Q: What does rev-vdW-DF2 give for CHCHCCHCC adsorbed on Ir(100)?
A: The shortest bond from adsorbate C to surface Ir is 2.01 Å, the longest C-C bond length within the adsorbate is 1.50 Å and the C-H bond length within the adsorbate is 1.10 Å.

Q: What does rev-vdW-DF2 give for CH3 adsorbed on an IrSi(011) slab (axes b < a < c), Si-terminated and precovered with 19.1 Ir per nm² (simulation cell of 1.57 nm² in the surface plane) (remark: an adsorbed state may be short-lived)?
A: The shortest bond from adsorbate C to surface Ir is 2.05 Å and the C-H bond length within the adsorbate is 1.10 Å.